First-principles data

| crystal | symmetry | system | method | remark | result |
|---|---|---|---|---|---|
| zincblende beryllium selenide | - | -2.4% uniaxial deformation along [111] | GFN1-xTB (tight binding) | - | atomic volume 16.7 Å^3/atom |
| hexagonal lanthanum(III) oxide | P6/mmm, #191 | - | GGA-PBE | doubtful: it includes the strain energy of another functional's geometry | relative energy vs. the Ia-3 polymorph 233.5 meV per atom |
| MoO3 | Pm-3m | - | GGA-PBE | - | bulk elastic modulus 209 GPa |
| rhombohedral lanthanum iron oxide | - | antiferromagnetic order between adjacent (0001) planes | GGA-PBE | doubtful | energy relative to the ferromagnetically initialized state -125.6 meV per Fe atom |